Computed values

PBEsol predicts that the Cs_K defect in KCNSe [P2_1/c] (1 in 8) (remark: doubtful: the cell isn't fully relaxed) has a calculated largest spacing between adjacent energy levels near the Fermi level of 3.681 eV and a calculated HOMO-LUMO gap of 3.681 eV.
r²SCAN predicts that YB6 [Pm-3m] has a DOS within ~0.4 eV of EF of 0.115 states/eV per atom.
r²SCAN+rVV10 gives a two-dimensional (2D) nanosheet of PbAt2 [R-3m] (2 layers) a conduction band minimum below the vacuum level of 3.8 eV.
PBEsol+DMFT predicts that the V_F⁰ defect in BaRuO4F [C2/m] (28-atom cell) has a largest lasting magnetic moment of any d shell in the paramagnetic regime of 0.795 μB and a largest instantaneous d-electron local moment of 1.764 μB.